First-principles data

Q: What does r²SCAN give for Zr2CH (space group P3m1, trigonal) (treated as non-magnetic)?
A: The formation energy from the elements is -0.81 eV atom⁻¹.

Task: estimate the r2SCAN+rVV10 result for YCu2ScTe4 (space group P2/m, monoclinic).
Answer: formation energy from the elements -0.97 eV atom⁻¹

Task: estimate the r²SCAN result for UZrC2 (space group R-3m).
Answer: formation energy from the elements -0.63 eV atom⁻¹

Task: estimate the HSE06+D3 result for CrW17Se36 (space group P-6m2, hexagonal).
Answer: formation energy from the elements -0.62 eV atom⁻¹